Relaxed structures from a DFT study of the C vacancy at the Si core of the 90° Shockley partial in SiC (F-43m)

They can include metastable forms and reference structures, such as a clean host or a free molecule. Learned potentials proposed many of the starting structures, and made any amorphous part.

The defect in the dipole's cell (C287Si288, charge +1, net moment 1 μB), relaxed in r2SCAN:
575
Lattice="15.0888 -15.1411 0.0158 16.9147 15.1411 -0.0209 0 0 12.3218" pbc="T T T"
C 12.056 -10.41 0.013
Si 13.838 -9.776 0.011
C 8.44 -7.877 0.023
C 13.822 -7.879 0.012
Si 15.609 -7.254 0.008
Si 10.233 -7.227 0.021
C 15.642 -5.362 0.01
C 20.928 -5.384 0.006
C 10.254 -5.291 0.023
Si 22.7 -4.786 0.021
Si 6.595 -4.695 0.015
Si 12.08 -4.699 0.021
Si 17.431 -4.736 0.005
C 22.752 -2.901 0.024
C 27.845 -2.913 0.007
C 6.521 -2.798 0.011
C 12.167 -2.803 0.03
C 17.534 -2.846 0.004
Si 2.866 -2.2 0.006
Si 14.02 -2.191 0.017
C 2.617 -0.311 0.02
C 14.271 -0.307 0.019
Si 16.085 0.326 0
C 16.277 2.213 0
C 27.271 2.16 0.006
Si 18.081 2.842 -0.004
Si 29.046 2.832 -0.006
Si 12.835 2.909 -0.003
C 18.154 4.733 0.001
C 23.55 4.683 0.031
C 12.869 4.771 0.003
Si 25.352 5.331 0.008
Si 14.634 5.383 0.002
Si 19.951 5.353 0.006
C 9.34 7.25 -0.007
C 14.636 7.259 0.005
C 19.966 7.252 0.004
Si 11.105 7.859 0.017
Si 16.4 7.889 0
Si 21.754 7.885 0.009
C 11.081 9.72 0.046
C 16.361 9.775 -0.004
C 21.729 9.789 0
Si 12.827 10.359 0.005
Si 18.123 10.407 -0.007
C 18.027 12.297 -0.017
Si 14.47 12.91 -0.019
Si 10.948 0.511 0.114
Si 23.545 2.755 0.066
Si 24.522 -2.322 0.17
C 25.057 -0.498 0.605
Si 8.838 0.604 1.022
C 26.592 -0.491 1.315
C 8.463 2.356 1.433
C 13.057 -12.933 1.546
Si 14.818 -12.295 1.548
C 14.741 -10.405 1.549
C 20.04 -10.38 1.529
Si 16.509 -9.772 1.545
C 16.492 -7.886 1.546
C 21.779 -7.888 1.537
Si 18.263 -7.254 1.543
Si 23.547 -7.291 1.548
C 18.292 -5.372 1.545
Si 20.067 -4.756 1.546
C 20.148 -2.872 1.541
C 9.351 -2.601 1.539
Si 16.693 -2.205 1.543
C 22.17 -0.383 1.49
C 16.929 -0.319 1.53
Si 18.759 0.31 1.5
Si 30.176 0.314 1.51
C 3.273 2.223 1.527
C 13.648 2.229 1.543
C 18.96 2.198 1.529
Si 20.796 2.802 1.534
Si 4.997 2.892 1.508
Si 15.43 2.855 1.541
Si 10.219 2.985 1.514
C 15.496 4.74 1.542
C 20.846 4.707 1.544
C 26.245 4.668 1.542
C 10.224 4.818 1.53
Si 6.702 5.398 1.505
Si 11.997 5.396 1.541
Si 17.276 5.368 1.541
C 17.288 7.259 1.541
Si 13.75 7.88 1.546
Si 19.067 7.886 1.541
C 13.713 9.754 1.548
C 19.034 9.782 1.536
Si 15.462 10.398 1.536
Si 20.81 10.419 1.536
C 15.37 12.283 1.523
Si 17.108 12.931 1.522
C 16.893 14.822 1.515
Si 11.131 -9.801 1.555
C 11.127 -7.879 1.555
Si 7.542 -7.236 1.564
Si 12.929 -7.25 1.554
C 23.542 -5.445 1.558
C 7.539 -5.294 1.559
C 12.96 -5.345 1.558
Si 25.291 -4.835 1.624
Si 14.769 -4.728 1.552
Si 9.342 -4.637 1.553
C 3.811 -2.824 1.554
C 14.871 -2.834 1.556
Si 21.923 -2.273 1.554
Si 26.965 -2.327 1.554
Si 5.583 -2.166 1.556
Si 11.311 -2.121 1.565
C 5.331 -0.277 1.577
C 11.701 -0.271 1.621
Si 3.477 0.338 1.551
Si 13.483 0.343 1.581
Si 26.271 2.727 1.553
Si 22.654 5.325 1.569
C 11.991 7.253 1.554
C 22.665 7.25 1.553
C 25.262 -2.993 1.715
C 24.385 2.107 1.657
Si 23.92 0.232 1.869
C 29.281 -0.334 3.009
Si 21.34 0.267 3.019
Si 27.403 0.266 2.963
Si 7.605 2.931 3.004
C 7.591 4.785 3.038
C 15.723 -12.927 3.085
Si 17.472 -12.288 3.085
C 12.051 -10.419 3.091
C 17.4 -10.405 3.083
Si 13.835 -9.781 3.088
Si 19.154 -9.767 3.076
C 8.439 -7.884 3.102
C 13.822 -7.884 3.09
C 19.135 -7.894 3.081
Si 15.608 -7.256 3.087
Si 20.897 -7.278 3.079
Si 10.232 -7.232 3.092
C 15.643 -5.366 3.088
C 20.904 -5.421 3.085
C 10.248 -5.293 3.089
Si 22.669 -4.846 3.092
Si 6.619 -4.685 3.104
Si 12.077 -4.699 3.098
Si 17.431 -4.737 3.085
C 22.675 -3.021 3.09
C 27.848 -2.9 3.102
C 12.151 -2.797 3.109
C 17.532 -2.849 3.083
C 6.574 -2.738 3.105
Si 2.862 -2.203 3.088
Si 14.018 -2.19 3.099
Si 19.324 -2.226 3.078
C 2.636 -0.312 3.079
C 14.284 -0.306 3.117
C 19.544 -0.337 3.057
Si 0.829 0.323 3.067
Si 16.101 0.325 3.088
Si 6.082 0.458 3.129
Si 10.807 0.458 3.107
C 16.284 2.212 3.079
C 21.658 2.155 3.097
C 27.246 2.165 3.065
C 5.867 2.307 3.05
C 11.033 2.302 3.055
Si 18.087 2.839 3.074
Si 29.035 2.821 3.06
Si 12.811 2.882 3.076
C 18.157 4.732 3.079
C 23.546 4.68 3.131
C 12.853 4.753 3.082
Si 25.351 5.325 3.09
Si 9.346 5.406 3.071
Si 14.625 5.373 3.082
Si 19.954 5.352 3.084
C 9.339 7.255 3.08
C 14.63 7.251 3.085
C 19.97 7.256 3.082
Si 11.108 7.853 3.101
Si 16.397 7.885 3.081
Si 21.761 7.888 3.089
C 11.09 9.703 3.129
C 16.358 9.772 3.077
C 21.741 9.806 3.08
Si 12.826 10.362 3.094
Si 18.12 10.405 3.075
C 18.024 12.295 3.064
Si 14.465 12.919 3.055
Si 8.424 -2.185 3.15
Si 23.534 2.755 3.187
Si 24.355 -2.347 3.267
C 23.843 -0.514 3.732
Si 8.321 0.306 4.136
C 22.303 -0.503 4.405
C 26.734 -0.379 4.547
C 8.474 2.233 4.496
C 13.043 -12.936 4.621
Si 14.813 -12.3 4.624
C 14.737 -10.409 4.628
C 20.042 -10.381 4.617
Si 11.149 -9.781 4.632
Si 16.506 -9.776 4.624
C 11.137 -7.87 4.63
C 16.489 -7.889 4.626
C 21.781 -7.889 4.617
Si 18.26 -7.258 4.621
Si 23.547 -7.283 4.636
Si 7.538 -7.246 4.645
Si 12.933 -7.247 4.63
C 18.286 -5.379 4.625
C 23.543 -5.43 4.644
C 7.538 -5.315 4.642
C 12.966 -5.348 4.63
Si 20.06 -4.77 4.623
Si 9.354 -4.687 4.645
Si 14.773 -4.729 4.629
C 20.133 -2.896 4.622
C 3.799 -2.837 4.629
C 14.879 -2.839 4.629
Si 21.905 -2.33 4.612
Si 26.959 -2.271 4.632
Si 5.56 -2.171 4.64
Si 16.696 -2.206 4.624
C 5.246 -0.29 4.627
C 16.933 -0.32 4.622
Si 3.46 0.334 4.619
Si 13.429 0.35 4.645
Si 18.74 0.313 4.604
Si 30.156 0.311 4.568
C 3.275 2.223 4.607
C 13.635 2.228 4.62
C 18.947 2.202 4.618
Si 20.775 2.816 4.622
Si 26.341 2.806 4.638
Si 5.003 2.889 4.603
Si 10.205 2.916 4.598
Si 15.427 2.851 4.619
C 15.493 4.737 4.621
C 20.838 4.716 4.629
C 26.279 4.712 4.624
C 10.216 4.774 4.608
Si 6.707 5.39 4.585
Si 11.988 5.378 4.626
Si 17.276 5.365 4.62
C 11.987 7.24 4.638
C 17.287 7.255 4.621
C 22.66 7.251 4.634
Si 13.748 7.872 4.627
Si 19.066 7.882 4.622
C 13.715 9.745 4.628
C 19.031 9.777 4.616
Si 15.461 10.399 4.616
Si 20.806 10.411 4.62
C 15.369 12.288 4.602
Si 17.109 12.932 4.601
C 16.896 14.824 4.579
Si 25.3 -4.824 4.684
C 25.277 -2.973 4.74
C 9.38 -2.753 4.659
Si 11.28 -2.149 4.657
C 11.534 -0.257 4.686
C 24.558 2.141 4.742
Si 22.645 5.334 4.652
Si 24.988 0.259 4.954
C 7.873 -0.31 5.951
Si 21.512 0.258 6.049
Si 8.315 -2.158 6.142
C 19.631 -0.34 6.103
C 29.364 -0.337 6.123
Si 27.568 0.265 6.08
Si 6.101 0.353 6.144
C 5.891 2.24 6.128
C 21.69 2.155 6.139
Si 7.608 2.891 6.071
C 7.593 4.76 6.107
Si 9.347 5.389 6.145
C 18.031 12.3 6.146
Si 14.47 12.91 6.143
C 15.72 -12.927 6.163
Si 17.469 -12.288 6.161
C 12.055 -10.412 6.174
C 17.401 -10.401 6.161
Si 13.837 -9.777 6.171
Si 19.154 -9.751 6.152
C 8.441 -7.886 6.184
C 13.821 -7.88 6.172
C 19.14 -7.877 6.158
Si 15.607 -7.254 6.168
Si 20.908 -7.259 6.157
Si 10.238 -7.246 6.175
C 15.641 -5.363 6.17
C 20.927 -5.386 6.165
C 10.267 -5.332 6.169
Si 22.699 -4.787 6.182
Si 6.594 -4.708 6.183
Si 12.084 -4.713 6.17
Si 17.43 -4.736 6.165
C 22.751 -2.902 6.185
C 27.845 -2.914 6.168
C 6.52 -2.817 6.177
C 12.18 -2.816 6.166
C 17.534 -2.846 6.164
Si 2.873 -2.2 6.173
Si 14.026 -2.195 6.167
Si 19.335 -2.223 6.154
C 2.649 -0.31 6.168
C 14.281 -0.31 6.162
Si 0.826 0.323 6.152
Si 16.089 0.325 6.152
C 16.277 2.212 6.16
C 27.271 2.159 6.166
C 11.078 2.354 6.151
Si 18.081 2.842 6.156
Si 23.545 2.753 6.227
Si 29.046 2.831 6.154
Si 12.83 2.907 6.163
C 18.153 4.732 6.162
C 23.549 4.679 6.192
C 12.87 4.77 6.166
Si 25.351 5.327 6.17
Si 14.632 5.383 6.164
Si 19.949 5.351 6.167
C 9.34 7.241 6.156
C 14.636 7.258 6.167
C 19.964 7.25 6.165
Si 11.104 7.855 6.18
Si 16.4 7.89 6.162
Si 21.752 7.88 6.172
C 11.08 9.716 6.208
C 16.362 9.776 6.157
C 21.726 9.783 6.162
Si 12.826 10.358 6.166
Si 18.125 10.409 6.156
Si 24.521 -2.323 6.331
Si 10.918 0.513 6.308
C 25.056 -0.499 6.767
Si 8.824 0.503 7.329
C 26.591 -0.491 7.476
C 9.409 -2.743 7.641
C 8.456 2.313 7.615
C 13.058 -12.932 7.705
Si 14.82 -12.294 7.706
C 14.741 -10.404 7.709
C 20.038 -10.375 7.679
Si 11.131 -9.803 7.717
Si 16.509 -9.772 7.704
C 11.128 -7.884 7.718
C 16.491 -7.885 7.706
C 21.78 -7.892 7.689
Si 12.928 -7.251 7.715
Si 18.263 -7.254 7.701
Si 23.547 -7.293 7.708
Si 7.542 -7.237 7.727
C 18.29 -5.372 7.705
C 23.541 -5.446 7.719
C 7.547 -5.302 7.718
C 12.96 -5.346 7.717
Si 20.066 -4.756 7.705
Si 9.363 -4.669 7.69
Si 14.768 -4.728 7.712
C 20.146 -2.872 7.702
C 3.825 -2.816 7.718
C 14.87 -2.833 7.713
Si 21.922 -2.273 7.715
Si 26.964 -2.327 7.715
Si 5.609 -2.151 7.731
Si 11.333 -2.151 7.7
Si 16.692 -2.204 7.703
C 22.169 -0.383 7.651
C 5.361 -0.262 7.742
C 16.93 -0.318 7.688
Si 3.495 0.342 7.707
Si 13.502 0.333 7.722
Si 18.759 0.31 7.66
Si 30.179 0.314 7.667
C 3.271 2.225 7.683
C 13.649 2.223 7.702
C 18.96 2.198 7.69
Si 26.271 2.727 7.714
Si 20.796 2.802 7.695
Si 4.993 2.898 7.66
Si 15.428 2.853 7.702
Si 10.205 2.952 7.682
C 15.496 4.739 7.703
C 20.846 4.708 7.705
C 26.244 4.667 7.704
C 10.223 4.798 7.696
Si 22.654 5.325 7.731
Si 6.704 5.39 7.652
Si 11.992 5.386 7.705
Si 17.276 5.369 7.702
C 11.989 7.247 7.717
C 22.666 7.249 7.714
C 17.29 7.26 7.702
Si 13.748 7.877 7.708
Si 19.07 7.889 7.703
C 13.713 9.752 7.709
C 19.039 9.786 7.698
Si 15.462 10.398 7.698
Si 20.817 10.427 7.7
C 15.371 12.283 7.684
Si 17.109 12.931 7.683
C 16.899 14.823 7.668
Si 25.29 -4.836 7.786
C 11.758 -0.298 7.753
C 24.385 2.107 7.819
C 25.262 -2.993 7.876
Si 23.919 0.232 8.031
C 9.098 -0.278 9.059
Si 27.404 0.267 9.123
C 15.72 -12.926 9.244
Si 17.469 -12.287 9.243
C 17.4 -10.404 9.242
Si 19.153 -9.763 9.232
C 19.134 -7.892 9.239
Si 15.607 -7.255 9.248
Si 20.897 -7.277 9.234
C 20.903 -5.42 9.243
Si 17.429 -4.737 9.246
C 17.528 -2.848 9.245
Si 2.865 -2.2 9.247
Si 19.322 -2.226 9.24
Si 8.594 -2.105 9.205
C 2.631 -0.308 9.231
C 19.541 -0.337 9.219
C 29.283 -0.333 9.168
Si 0.827 0.324 9.222
Si 16.105 0.325 9.249
Si 21.338 0.267 9.181
C 11.019 2.242 9.218
C 16.286 2.213 9.24
C 27.247 2.166 9.226
C 5.829 2.348 9.215
Si 18.089 2.841 9.235
Si 29.036 2.822 9.222
Si 12.795 2.861 9.236
Si 7.581 2.954 9.156
C 12.848 4.739 9.243
C 18.16 4.735 9.24
C 7.584 4.803 9.193
Si 9.345 5.405 9.229
Si 14.621 5.367 9.243
Si 19.957 5.356 9.244
C 14.629 7.247 9.246
C 9.339 7.255 9.24
C 19.976 7.263 9.243
Si 16.396 7.884 9.242
Si 21.77 7.902 9.249
C 16.359 9.771 9.238
C 21.76 9.827 9.24
Si 18.122 10.406 9.235
C 18.025 12.296 9.224
Si 14.465 12.919 9.215
C 12.051 -10.417 9.254
Si 13.836 -9.779 9.25
C 8.441 -7.884 9.264
C 13.821 -7.881 9.254
Si 10.233 -7.229 9.257
C 15.64 -5.363 9.251
C 10.252 -5.299 9.253
Si 22.668 -4.845 9.251
Si 12.075 -4.7 9.26
Si 6.648 -4.642 9.261
C 22.674 -3.02 9.25
C 27.848 -2.9 9.262
C 12.157 -2.801 9.271
C 6.644 -2.671 9.258
Si 14.02 -2.188 9.259
C 14.296 -0.305 9.275
Si 10.87 0.354 9.251
C 21.658 2.155 9.258
Si 23.534 2.756 9.348
C 23.546 4.681 9.292
Si 25.352 5.327 9.251
Si 11.108 7.852 9.261
C 11.09 9.703 9.289
Si 12.826 10.362 9.255
Si 24.355 -2.347 9.428
Si 6.01 0.5 9.351
C 23.842 -0.513 9.894
Si 8.107 0.528 10.388
C 22.302 -0.503 10.566
C 26.735 -0.378 10.707
Si 30.155 0.312 10.728
C 8.441 2.33 10.694
Si 10.198 2.913 10.749
Si 6.698 5.407 10.742
C 16.893 14.825 10.737
C 13.042 -12.936 10.782
Si 14.813 -12.299 10.785
C 14.738 -10.408 10.789
C 20.033 -10.366 10.782
Si 11.149 -9.775 10.797
Si 16.507 -9.775 10.785
C 11.135 -7.86 10.799
C 16.49 -7.888 10.788
C 21.779 -7.878 10.776
Si 18.261 -7.259 10.782
Si 23.547 -7.278 10.794
Si 7.541 -7.233 10.803
Si 12.932 -7.241 10.795
C 18.286 -5.379 10.786
C 23.544 -5.426 10.804
C 7.545 -5.299 10.803
C 12.962 -5.341 10.799
Si 20.06 -4.771 10.783
Si 25.3 -4.822 10.843
Si 9.355 -4.653 10.803
Si 14.77 -4.726 10.794
C 20.133 -2.896 10.782
C 3.805 -2.834 10.784
C 14.873 -2.836 10.797
C 9.393 -2.72 10.814
Si 21.905 -2.33 10.773
Si 26.959 -2.27 10.792
Si 16.692 -2.204 10.788
Si 5.569 -2.148 10.785
Si 11.289 -2.148 10.825
C 5.163 -0.284 10.815
C 16.93 -0.318 10.788
Si 3.416 0.334 10.792
Si 13.444 0.347 10.808
Si 18.739 0.314 10.767
C 3.257 2.227 10.773
C 13.639 2.226 10.781
C 18.948 2.204 10.779
Si 20.776 2.818 10.783
Si 26.342 2.808 10.799
Si 4.978 2.91 10.766
Si 15.428 2.851 10.778
C 15.495 4.737 10.782
C 20.84 4.719 10.789
C 26.28 4.714 10.786
C 10.218 4.774 10.765
Si 22.647 5.339 10.812
Si 11.987 5.378 10.784
Si 17.277 5.366 10.78
C 11.988 7.24 10.798
C 17.289 7.256 10.781
C 22.663 7.258 10.795
Si 13.748 7.872 10.787
Si 19.069 7.885 10.782
C 13.715 9.745 10.788
C 19.035 9.779 10.776
Si 15.461 10.398 10.776
Si 20.811 10.419 10.776
C 15.369 12.288 10.762
Si 17.108 12.932 10.76
C 25.277 -2.972 10.9
C 11.584 -0.264 10.851
C 24.559 2.143 10.903
Si 24.989 0.26 11.114
C 7.805 -0.263 12.107
Si 21.512 0.258 12.21
Si 27.569 0.265 12.242
Si 7.579 2.956 12.233
C 15.714 -12.927 12.328
Si 17.463 -12.286 12.327
C 17.4 -10.4 12.326
Si 19.152 -9.748 12.32
C 19.14 -7.875 12.324
Si 20.908 -7.257 12.321
Si 19.335 -2.224 12.315
Si 8.302 -2.107 12.279
C 19.63 -0.34 12.265
C 29.364 -0.337 12.285
Si 0.811 0.322 12.319
Si 6.033 0.366 12.309
C 21.69 2.156 12.3
C 5.877 2.256 12.289
C 11.078 2.356 12.31
C 7.58 4.801 12.277
Si 9.346 5.401 12.299
